We ran DFT-r2SCAN on an O atom (bonded to 2 In and 1 Ga; 3.72 Å from the defect) at an O vacancy holding one H (charge +1; as H on metal; the missing O was bonded to 2 In, 1 Ga and 1 Zn; nearest metals In at 2.0 Å, Zn at 2.1 Å, Ga at 2.2 Å, In at 2.8 Å and Zn at 3.2 Å) in a-InGaZnO4 (remark: not checked against measurements; a learned potential made the glass; without the cell's charged background, about 0.2 eV higher per unit of positive charge; with the core hole its sign may differ) and found that its initial-state O 1s core-level shift (CLS) from the mean O binding energy in the defect-free film is 0.16 eV and its O 1s binding energy shift without final-state effects, relative to the same atom in the absence of the defect is 0.05 eV.